Simulation summary

With ωB97M-V/C-PCM//B3LYP-D4, we obtain for the aqueous reaction HF + Si(OH)3(OSiH3) → SiH3(OH) + SiF(OH)3 (undissociated molecules at 1 mol/L in pure water, no explicit solvent) (remark: checked against only a few measurements) a Δ_rG(25 °C) of -26.4 kJ/mol.
With r2SCAN-D4/SMD//B3LYP-D4, we obtain for the aqueous reaction with reactants H2O and Ge(GeH3)4 and products GeH4 and Ge(OH)(GeH3)3 (1 M undissociated species in pure water, implicit solvent only) (remark: checked against only a few measurements) a Δ_rG(25 °C) of 22.4 kJ/mol.
Calculations on the aqueous reaction with reactants HF and Si(GeH3)3(OSiH3) and products SiF(GeH3)2(OSiH3) and GeH4 (1 M undissociated species in pure water, implicit solvent only) with LC-ωPBE-D3(BJ)/SMD//B3LYP-D4 (remark: checked against only a few measurements; the continuum hydrates HF too weakly) yield a Δ_rG(25 °C) of -107.1 kJ/mol.
Calculations on the aqueous reaction Si(OH)3(N(CH3)2) + H3PO4 → CH3(NHCH3) + Si(OH)3(OP(O)(OH)2) (1 M undissociated species in pure water, implicit solvent only) with PBE0-D3(BJ)/SMD//B3LYP-D4 (remark: checked against only a few measurements) yield a Δ_rG(25 °C) of -53.9 kJ/mol.
With LC-ωPBE-D3(BJ)/SMD//B3LYP-D4, we obtain for the aqueous reaction with reactants H2O2 and GaCl2(SbH2)(H2O) and products H2O and GaCl2(OSbH2)(H2O) (1 M undissociated species in pure water, implicit solvent only) (remark: checked against only a few measurements) a Δ_rG(25 °C) of -348.2 kJ/mol.
With r2SCAN-D4/SMD//B3LYP-D4, we obtain for the aqueous reaction with reactants HF and SiH(OH)2(SiH3) and products SiHF(OH)2 and SiH4 (1 M undissociated species in pure water, implicit solvent only) (remark: checked against only a few measurements; the continuum hydrates HF too weakly) a Δ_rG(25 °C) of -164.7 kJ/mol.
With PBE0-D3(BJ)/SMD//B3LYP-D4, we obtain for the aqueous reaction CH3C(O)OOH + GeF3(SiH3) → CH3COOH + GeF3(OSiH3) (undissociated molecules at 1 mol/L in pure water, no explicit solvent) (remark: checked against only a few measurements) a Δ_rG(25 °C) of -385.4 kJ/mol.
Calculations on the reaction in water with reactants CH3COOH and Si(OH)3(NHSiH3) and products Si(OH)3(OC(O)(CH3)) and SiH3(NH2) (1 M undissociated species in pure water, implicit solvent only) with PBE0-D3(BJ)/SMD//B3LYP-D4 (remark: checked against only a few measurements) yield a Δ_rG(25 °C) of -10.3 kJ/mol.
Calculations on the aqueous reaction CH3C(O)OOH + Ge(OH)3(SnH3) → CH3COOH + Ge(OH)3(OSnH3) (undissociated molecules at 1 mol/L in pure water, no explicit solvent) with r2SCAN-D4/SMD//B3LYP-D4 (remark: checked against only a few measurements) yield a Δ_rG(25 °C) of -344.4 kJ/mol.
With ωB97M-V/C-PCM//B3LYP-D4, we obtain for the aqueous reaction CH3C(O)OOH + GeH(OH)3 → CH3COOH + Ge(OH)4 (undissociated molecules at 1 mol/L in pure water, no explicit solvent) (remark: checked against only a few measurements) a Δ_rG(25 °C) of -372.0 kJ/mol.
With DLPNO-CCSD(T)/CBS//B3LYP-D4 plus ωB97M-V/SMD solvation, we obtain for the solution-phase reaction H2O + Sc(OH)2(NHSc(OH)2(H2O))(H2O) → Sc(OH)2(NH2)(H2O) + Sc(OH)3(H2O) (H2O solvent) (1 M undissociated species in pure water, implicit solvent only) (remark: checked against only a few measurements) a Δ_rG(25 °C) of -46.0 kJ/mol.
Calculations on the aqueous-phase process H3PO4 + Si(OH)(OSiH3)2(NHSiH3) → SiH3(NH2) + Si(OH)(OSiH3)2(OP(O)(OH)2) (1 M undissociated species in pure water, implicit solvent only) with PBE0-D3(BJ)/SMD//B3LYP-D4 (remark: checked against only a few measurements) yield a Δ_rG(25 °C) of -29.2 kJ/mol.
Calculations on the aqueous reaction with reactants H2O and Ge(OH)2(OGeH3)2 and products GeH3(OH) and Ge(OH)3(OGeH3) (1 M undissociated species in pure water, implicit solvent only) with LC-ωPBE-D3(BJ)/SMD//B3LYP-D4 (remark: checked against only a few measurements) yield a Δ_rG(25 °C) of -2.8 kJ/mol.
With r2SCAN-D4/SMD//B3LYP-D4, we obtain for the aqueous reaction HF + Ga(OH)2(OGaF(OH)(H2O))(H2O) → GaF2(OH)(H2O) + Ga(OH)3(H2O) (undissociated molecules at 1 mol/L in pure water, no explicit solvent) (remark: checked against only a few measurements; the continuum hydrates HF too weakly) a Δ_rG(25 °C) of 3.1 kJ/mol.
Calculations on the aqueous reaction H3PO4 + W(O)2(OH)(OW(O)2(OH)) → W(O)2(OH)(OP(O)(OH)2) + W(O)2(OH)2 (undissociated molecules at 1 mol/L in pure water, no explicit solvent) with DLPNO-CCSD(T)/CBS//B3LYP-D4 plus ωB97M-V/SMD solvation (remark: checked against only a few measurements) yield a Δ_rG(25 °C) of 20.1 kJ/mol.
With LC-ωPBE-D3(BJ)/SMD//B3LYP-D4, we obtain for the aqueous-phase reaction of Nb(O)(OH)2(ONb(O)(OH)2) with H2O to give two molecules of Nb(O)(OH)3 (1 M undissociated species in pure water, implicit solvent only) (remark: checked against only a few measurements) a Δ_rG(25 °C) of 6.3 kJ/mol.
Calculations on the aqueous reaction with reactants H3PO4 and SiH2(OH)(OSiH3) and products P(O)(OH)2(OSiH2OH) and SiH3(OH) (1 M undissociated species in pure water, implicit solvent only) with DLPNO-CCSD(T)/CBS//B3LYP-D4 plus ωB97M-V/SMD solvation (remark: checked against only a few measurements) yield a Δ_rG(25 °C) of 10.7 kJ/mol.
With ωB97M-V/SMD//B3LYP-D4, we obtain for the aqueous reaction with reactants Si(CH3)3(NHSiH3) and HF and products SiF(CH3)3 and SiH3(NH2) (1 M undissociated species in pure water, implicit solvent only) (remark: checked against only a few measurements; the continuum hydrates HF too weakly) a Δ_rG(25 °C) of -83.9 kJ/mol and an electronic reaction energy of -78.6 kJ/mol.
Calculations on the aqueous reaction HF + Si(GeH3)3(SiH2OH) → SiH2F(OH) + SiH(GeH3)3 (undissociated molecules at 1 mol/L in pure water, no explicit solvent) with LC-ωPBE-D3(BJ)/SMD//B3LYP-D4 (remark: checked against only a few measurements; the continuum hydrates HF too weakly) yield a Δ_rG(25 °C) of -120.0 kJ/mol.
Calculations on the aqueous reaction with reactants HF and SiH(OH)(NH2)(SiH3) and products SiF(OH)(NH2)(SiH3) and H2 (1 M undissociated species in pure water, implicit solvent only) with ωB97M-V/SMD//B3LYP-D4 (remark: checked against only a few measurements; the continuum hydrates HF too weakly) yield a Δ_rG(25 °C) of -125.7 kJ/mol and an electronic reaction energy of -120.5 kJ/mol.
Calculations on the aqueous reaction with reactants CH3C(O)OOH and SiH(GeH3)2(SiH3) and products CH3COOH and SiH(GeH3)(SiH3)(OGeH3) (1 M undissociated species in pure water, implicit solvent only) with ωB97M-V/SMD//B3LYP-D4 (remark: checked against only a few measurements) yield a Δ_rG(25 °C) of -409.5 kJ/mol and an electronic reaction energy of -414.2 kJ/mol.
With r2SCAN-D4/SMD//B3LYP-D4, we obtain for the aqueous reaction Si(OH)3(C≡CH) + H2O → C2H2 + Si(OH)4 (1 M undissociated species in pure water, implicit solvent only) (remark: checked against only a few measurements) a Δ_rG(25 °C) of -66.5 kJ/mol.
Calculations on the aqueous reaction H3PO4 + Hf(OH)3(OAl(OH)2(H2O)) → P(O)(OH)2(OHf(OH)3) + Al(OH)3(H2O) (1 M undissociated species in pure water, implicit solvent only) with PBE0-D3(BJ)/SMD//B3LYP-D4 (remark: checked against only a few measurements) yield a Δ_rG(25 °C) of -10.7 kJ/mol.
Calculations on H2O + Si(OH)3(OB(OH)2) → B(OH)3 + Si(OH)4 (in water) (1 M undissociated species in pure water, implicit solvent only) with ωB97M-V/SMD//B3LYP-D4 (remark: checked against only a few measurements) yield a Δ_rG(25 °C) of -10.5 kJ/mol and an electronic reaction energy of 4.2 kJ/mol.